Co₅Ta₃B₂ (P4/mbm) by r²SCAN → formation energy -0.37 eV/atom
ScB₃O₆ (Ibam), temperature: 300 by Boltzmann equation in the hybrid HSE06 → mean lattice thermal conductivity in HSE06 at 300 K 6.44 W/(m K), lattice thermal conductivity in its worst direction at 300 K by the Boltzmann equation in HSE06 4.89 W/(m K), ratio of the best direction's lattice thermal conductivity to the worst's at 300 K by the Boltzmann equation in HSE06 1.92, mean width of the phonons, as a share of their frequency, at 300 K by the Boltzmann equation in HSE06 2.32 %, share of the lattice thermal conductivity that is tunnelling between modes at 300 K by the Boltzmann equation in HSE06 9.57 %